DFT results

Ca1 In2 S1 Te3 in C2, #5 by HSE06 (remark: doubtful: the cell and its end members may not have kept one structure) => energy relative to the composition-weighted average of CaIn2Te4 and CaIn2S4 in their I422 forms 31.21 meV per atom